At the PBEsol level, rhombohedral ordered Cd₀.₅Zn₀.₅Se in R3m (+1% biaxial strain in the (0001) plane) shows a lowest zone-center optical phonon frequency (negative if imaginary) of 41.45 cm-1.